Crystal, Symmetry, System, Functional, Remark, Surface energy σ [J m-2]
ErPd3S4, Pm-3n, (221) surface, RPBE, -, 0.5
Zr3AlO, Cmcm, (010) surface, r2SCAN, -, 1.6
Pt7 Rh16 Sc1, #8, (11-1) face, r2SCAN, -, 2.4
Bi1 La17 O36 Sc6, #1, (001) face, r2SCAN, may be polar, 1.2
Nb2B, I4/mcm, (332) surface, r2SCAN, -, 3.0
MnCo2Ga3, P4/mmm, "(110) surface, no spin", r2SCAN, -, 1.6
TiNbMo, Fmm2, (010) surface, r2SCAN, -, 2.3
Ba3Sn2, P4/mbm, (001) surface, r2SCAN, -, 0.6
HfNb4Sb4, I4/m, (110) surface, PBEsol, -, 1.0
Al16 Hf6 Pd7, #225, (110) face, r²SCAN+rVV10, -, 2.0
Cu7In8SnTe16, I-4, (102) surface, r2SCAN, -, 0.3
Ac4Pt3Te, Amm2, (211) surface, r2SCAN, -, 0.7
ZnAl2Te4, I-4, (102) surface, r2SCAN, -, 0.5
Nb3SbTe3, P63/m, (11-20) surface, r²SCAN+rVV10, -, 1.0
Nb5Se4, I4/m, (310) surface, r2SCAN, -, 0.7
Ag1 As32 Be16 Sn15, #81, (100) face, r2SCAN, -, 0.9
Ge2 Th3, #127, (301) face, r2SCAN, -, 1.4
H2 O1 Sr1, #129, (101) face, r2SCAN, -, 0.5
Ga1 Nb3, #86, (120) face, r2SCAN, -, 2.1
AsS2, C2, (001) surface, r²SCAN+rVV10, -, 0.2
InS, Pnnm, (101) surface, r2SCAN, -, 0.4
Rh1 Sb1 Se1, #198, (210) face, r2SCAN, -, 1.2
olivine-type LiScGeO4, -, (010) face, r2SCAN, -, 1.1
SnGe7Te8, R3m, (01-15) surface, r²SCAN+rVV10, -, 0.4